When ZrSn6 (space group #225) is calculated with r2SCAN, the V/N is 26.7 Å^3/atom.

When BeZn3Se4 (space group #6) (+1.6% biaxial strain in the (010) plane) is calculated with r2SCAN, the maximum first-shell bond length around zinc is 2.511 angstrom and the strain component in the direction normal to (010) is -1.101 %.

When Nb2PdPt5 (space group C222) is calculated with BEEF-vdW, the V/N is 16.1 Å^3/atom.

We ran LDA on ordered HfZn0.5Cd0.5 (space group #123) (on the lattice of Hf2ZnIn) and found that its electronic DOS in a window of about ±0.2 eV centered on the Fermi energy is 0.943 states/eV per atom and its avg. Fermi velocity v_F is 3.763 10⁵ m/s.

We ran rev-vdW-DF2 on ScY3Ag2 (space group #123) (remark: doubtful: it includes the strain energy of another functional's geometry) and found that its formation enthalpy is -0.21 eV per atom.

When ordered Sn0.6Si0.4 (space group #44) is calculated with LDA, the formation enthalpy is 0.14 eV per atom.

When CO2 (space group #167) is calculated with PET-OMAD-S+D3(BJ) (machine-learned potential), the softest optical mode frequency at q = 0 (negative if unstable) is 27.01 cm-1.

When NbSnS2Se2 (space group #164) is calculated with LDA, the formation enthalpy is -0.67 eV per atom.

We ran mTASK on CdCl2 (space group #156) and found that its calculated band gap is 6.12 eV. In experiments on CdCl2 (phase not stated), the band gap is 6.7 eV (35 K, approximate, onset of interband transition above exciton peak, reflectance).

When BeCdSnSiP4 (space group #82) is calculated with r²SCAN+D3(BJ), the directionally averaged hole effective mass (harmonic mean) is 0.263 mₑ, the highest Γ-point phonon frequency of the simulation cell is 516.8 cm-1 and the enthalpy of mixing ΔH_mix from the I-4 end members BeCdSn2P4 and BeCdSi2P4 is 31.09 meV/atom.

We ran MACE-MPA-0 (machine-learned potential) on Mo3N (space group #182) (on the lattice of Ti3N) (remark: without LO-TO splitting) and found that its highest optical phonon frequency at Γ is 444 cm-1.

We ran PET-OMat-S (machine-learned potential) on CaSc2Cu3 (space group #123) and found that its softest optical mode frequency at q = 0 (negative if unstable) is 77.08 cm-1.